DFT results

1. SrCoCuZn (#160), cell parameters taken from SrPdCuZn: r²SCAN net magnetic moment μ 0.40 Bohr magnetons per atom